According to SevenNet-0 (machine-learned potential), Al_Ga in Hf4AuGaN2 (#187) (1-in-4 replacement) has a substitution energy of 0.10 eV.

At the r2SCAN level, Ga_B in LiTCB (LiBC4N4) (#215) (1-in-4 replacement) shows a substitution energy of 1.12 eV.

According to SG4, Pb_In (site 1 of 2) in Pd12In3Sn (#123) (1-in-6 replacement) has a substitution energy of 0.58 eV.

At the HSE06 level, Te_Se in chalcopyrite silver selenogallate (#122) (1-in-16 replacement) (remark: doubtful: it includes the strain energy of another functional's geometry) shows a substitution energy of 0.47 eV.

At the PET-OMat-S (machine-learned potential) level, Cd_Mg (next to 4 In and 8 Mg) in ordered Mg3In0.5Al0.5 (#123) (1-in-24 replacement) shows a substitution energy of 0.01 eV.

At the r2SCAN level, Bi substituting for Sn in BeCu2SnSe4 (I-4) (1 in 4) shows a substitution energy of 1.10 eV.

At the HSE06 level, Cd substituting for Bi in ZrPd6Bi (P4/mmm) (1 in 4) shows a substitution energy of -0.99 eV.

At the r2SCAN level, Zn_Ge (5-fold site) in La2ScRh4Ge3 (#21) (1-in-9 replacement) shows a substitution energy of 1.27 eV.

According to r2SCAN+rVV10, a vanadium atom occupying a chromium lattice site in CrPO5 (#9) (1-in-4 replacement) (remark: doubtful: it includes the strain energy of another functional's geometry) has a substitution energy of -2.31 eV.

At the LDA level, Te_S in CdZn3S2Se2 (#115) (1-in-8 replacement) (remark: doubtful: it includes the strain energy of another functional's geometry) shows a substitution energy of 1.08 eV.

According to PBEsol, Ca substituting for Sc in CrB-type ScSi (Cmcm) (1 in 14) has a substitution energy of 1.20 eV.

According to optB88-vdW, Ga substituting for Al (site 1 of 6) in RhCu3Al6 (P3m1) (1 in 18) (remark: doubtful: it includes the strain energy of another functional's geometry) has a substitution energy of 0.36 eV.

According to BEEF-vdW, Sc_Y (next to 7 Pd) in Y4Pd3Cu (#25) (1-in-16 replacement) (remark: doubtful: it includes the strain energy of another functional's geometry) has a substitution energy of 0.28 eV.

According to PBEsol, Ge substituting for P in KH2CoPO5 (Pmn21) (1 in 4) has a substitution energy of 3.17 eV.

According to r2SCAN+D3(BJ), N_S (next to 1 Ti) in Ti2Sn3S6Se4 (#2) (1-in-12 replacement) has a substitution energy of 2.04 eV.

According to PET-OMAD-S (machine-learned potential), Hf_Ti in Zr5TiN6 (#164) (1-in-4 replacement) has a substitution energy of -0.23 eV.

According to SevenNet-l3i5+D3(BJ) (machine-learned potential), Ti substituting for Ru in BiRuF6 (R-3) (1 in 4) has a substitution energy of -7.63 eV.

At the optB88-vdW level, N_O (site 2 of 3) in ordered Hf0.25Ti0.75O2 (#71) (1-in-32 replacement) (remark: doubtful: it includes the strain energy of another functional's geometry) shows a substitution energy of 4.80 eV.

According to r2SCAN+rVV10, Mn substituting for Ti in TiB2 (P-3m1) (1 in 18) has a substitution energy of 3.00 eV.

At the r2SCAN+SOC level, Ti_Hf (6-fold site) in Ti2Ni-type Hf2Rh (1-in-16 replacement) (remark: doubtful: it includes the strain energy of another functional's geometry) shows a substitution energy of 0.05 eV.

According to SevenNet-l3i5 (machine-learned potential), Zn_Au in Au2In3Sb (#115) (1-in-8 replacement) has a substitution energy of 0.66 eV.

According to PBEsol, Si_As in Sc3AsS2 (#164) (1-in-4 replacement) has a substitution energy of 1.41 eV.

At the r2SCAN level, Nb_Ta in TaW7 (#123) (1-in-4 replacement) shows a substitution energy of 0.14 eV.

According to PBEsol, P_N (next to 2 Al, 1 Ga and 3 Sc) in Sc2Ga3AlN6 (#12) (1-in-18 replacement) (remark: doubtful: the cell isn't fully relaxed) has a substitution energy of 3.82 eV.